Compound & Space group & System & Functional & Result & expt. \\
\hline
cubic Laves phase CuBe₂ & - & - & r2SCAN & first-neighbor distance r(Be–Be) 2.11 Å; minimum copper–beryllium bond distance d_min 2.47 Å & - \\
LiCdPdF6 & P42nm & - & r2SCAN & splitting between the top valence band and the next same-spin band 0.00 eV; splitting between the highest spin-up and highest spin-down valence states 1.01 eV & - \\
rhombohedral RbSmTe₂ & R-3m & - & r2SCAN+rVV10 & single-crystal elastic constant C11 58.4 GPa; single-crystal elastic constant C12 15.8 GPa; single-crystal elastic constant C13 20.1 GPa; single-crystal elastic constant C33 49.9 GPa; single-crystal elastic constant C44 22.1 GPa; single-crystal elastic constant C14 9.8 GPa & - \\
orthorhombic RbCeMnS₃ & Cmcm & - & r2SCAN+rVV10 & V_zz(Rb) -0.73 ×10²¹ V/m²; electric field gradient asymmetry η at the rubidium nucleus 0.83; Rb quadrupolar coupling constant C_Q (absolute value) 2.36 MHz; highest Rb NQR frequency 1.31 MHz; V_zz(Mn) -3.98 ×10²¹ V/m²; electric field gradient asymmetry η at the manganese nucleus 0.38 & - \\
orthorhombic TlCoUSe₃ & Cmcm & - & r2SCAN+rVV10 & mean net atomic charge of Tl from Bader analysis 0.61 e; mean net atomic charge of Co from Bader analysis 0.48 e; mean net atomic charge of U from Bader analysis 1.89 e; mean net atomic charge of Se from Bader analysis -0.99 e & - \\
GdWN3 & P21/m & - & r2SCAN & dE_g/dP 9.7 meV/GPa; calculated band-gap deformation potential dE_g/d ln V -1.26 eV; calculated logarithmic volume derivative of the minimum direct bandgap -2.27 eV; logarithmic volume derivative of the magnetic moment 0.01; bulk modulus (K) 131 GPa & - \\
trigonal Y₄C & P-3m1 & - & r2SCAN & magnetization M 0.32 μ_B/atom & - \\
Ruddlesden–Popper SrDy₂Al₂O₇ & - & - & r2SCAN & V_zz(Sr) 5.12 ×10²¹ V/m²; electric field gradient asymmetry η at the strontium nucleus 0.00; Sr quadrupolar coupling constant C_Q (absolute value) 37.8 MHz; highest Sr NQR frequency 6.30 MHz; V_zz(Al) 1.61 ×10²¹ V/m²; electric field gradient asymmetry η at the aluminum nucleus 0.00 & - \\
Y3Pt2Ga9 & Immm & - & r2SCAN & plasma energy 3.90 eV; √⟨v_F²⟩ 6.13 ×10⁵ m/s; interconnect figure of merit ρλ 21.4 ×10⁻¹⁶ Ω m²; lowest plasma frequency ω_p 2.76 eV; highest plasma frequency ω_p in any direction 4.51 eV; figure of merit ρλ along the optimal transport axis 16.3 ×10⁻¹⁶ Ω m² & - \\
Rb2CoPt2S4 & C2/m & - & r2SCAN+rVV10 & c-axis electron effective mass 1.2 m_0; effective electron mass in the b direction 24 m_0; conduction-band effective mass along the bc-plane normal 30 m_0 & - \\
monoclinic NaZrO(PO₄) & C2/c & - & r2SCAN & minimum phosphorus–oxygen bond distance d_min 1.54 Å; minimum zirconium–oxygen bond distance d_min 1.99 Å; minimum sodium–oxygen bond distance d_min 2.20 Å & - \\
orthorhombic CaLaNiZn & Amm2 & - & r2SCAN & V_zz(Ca) 1.18 ×10²¹ V/m²; electric field gradient asymmetry η at the calcium nucleus 0.20; Ca quadrupolar coupling constant C_Q (absolute value) 1.16 MHz; highest Ca NQR frequency 0.248 MHz; V_zz(La) 4.02 ×10²¹ V/m²; electric field gradient asymmetry η at the lanthanum nucleus 0.49 & - \\
monoclinic NiRhIr₂ & C2/m & - & r2SCAN & first-neighbor distance r(Ir–Ir) 2.63 Å; minimum nickel–iridium bond distance d_min 2.64 Å; minimum rhodium–iridium bond distance d_min 2.66 Å & - \\
monoclinic Rb₂Sr₂NpO₆ & C2/m & - & r2SCAN+U & O 2p PDOS per atom integrated over occupied states 4.9; VBM-referenced center of mass of the occupied O 2p partial DOS -1.50 eV & - \\
LaAu9Ga3 & C2/m & - & r2SCAN & V_zz(La) -1.62 ×10²¹ V/m²; electric field gradient asymmetry η at the lanthanum nucleus 0.91; La quadrupolar coupling constant C_Q (absolute value) 8.09 MHz; highest La NQR frequency 1.58 MHz & - \\
cubic WFeSn & F-43m & 57Fe Mössbauer resonance & r2SCAN & Fe IS vs. α-Fe -0.15 mm/s; quadrupole splitting (QS) at the Fe site 0.00 mm/s & - \\
monoclinic La₆CuSe₅ & C2/m & - & r2SCAN+rVV10 & energy width ΔE of the hyperbolic window 0.00 eV; average interband contribution to Im(ε) in the 800–2500 nm range 31 & - \\
π-gadolinium orthoborate & C2/c & - & r2SCAN shifted to the HSE06 gap & long-wavelength limit of the optical refractive index n_∞ 1.79; clamped-ion dielectric permittivity ε(∞) 3.21; n(589 nm) 1.81; birefringence Δn at long wavelengths 0.009; birefringence at a wavelength of 589 nm 0.008; Abbe value 72 & GdBO3 (phase not stated): refractive index = 1.822 (at 589 nm, middle principal value) \\
monoclinic CrTe₅ & P2/m & - & r2SCAN+rVV10 & absolute value of the spin moment μ_S at the Cr site (SOC included) 3.08 μ_B; absolute value of the spin moment μ_S at the Te site (SOC included) 0.11 μ_B & - \\
SrLaAgZn & F-43m & - & r2SCAN & reflectivity (450 nm) 37 %; reflectivity (550 nm) 66 %; reflectivity (633 nm) 52 %; reflectivity (650 nm) 52 % & - \\
Y₃Fe₂Ga₃O₁₂ garnet & - & - & r2SCAN+U & splitting between the top valence band and the next same-spin band 0.00 eV & - \\
monoclinic SrIrCl₆ & C2/m & - & r2SCAN+rVV10 & E_form -1.46 eV per atom & - \\
tetragonal CuZn₂MnS₄ & I-42m & - & r2SCAN & magnetisation μ_0M 0.30 T; DOS spin polarization at E_F 100 % & - \\
SrAg6In4 & P-6 & - & r2SCAN & resistivity–mean free path product along the worst axis 15.2 ×10⁻¹⁶ Ω m² & - \\